{"formula": "near-interface O interstitial in SiO₂/Si(110)", "case": "5.7 Å into the amorphous SiO2 from interface 2, bonded to 1 H + 1 O at charge 0, bonded to 1 H + 1 Si at charge -2", "xc": "r2SCAN meta-GGA", "remark": "one site in one model; one charge is only metastable; the defect moves or rebonds away from this site; not converged with the cell's size; the same calculation in HSE06 missed its lab check", "thermodynamic charge-state transition energy (-1/-2) from the top of the silicon valence band [eV]": -0.15}
{"formula": "an O vacancy near the interface of Si4O5N2 on Si(001)", "case": "0.6 Å into the amorphous Si4O5N2 from interface 1", "xc": "HSE06 hybrid DFT", "remark": "one site in one model; one charge is only metastable; this method missed its lab check", "thermodynamic charge-state transition energy (+2/+1) from the top of the silicon valence band [eV]": -0.09, "thermodynamic charge-state transition energy (+2/0) from the top of the silicon valence band [eV]": -0.36, "thermodynamic charge-state transition energy (+1/0) from the top of the silicon valence band [eV]": -0.62, "thermodynamic charge-state transition energy (0/-1) from the top of the silicon valence band [eV]": 1.62, "thermodynamic charge-state transition energy (-1/-2) from the top of the silicon valence band [eV]": 1.94}
{"formula": "vacancy on the Si site near the interface of the HfO₂/SiO₂ layers on Si(110)", "case": "6.5 Å into the Si from interface 4, the lower (110) face of Si against SiO2, at a site bonded to 4 Si", "xc": "r2SCAN meta-GGA", "remark": "one site in one model; a nearby site is lower; a lower state of another sort isn't counted; the same calculation in HSE06 missed its lab check", "thermodynamic charge-state transition energy (0/-1) from the top of the silicon valence band [eV]": 0.45, "thermodynamic charge-state transition energy (-1/-2) from the top of the silicon valence band [eV]": 0.69}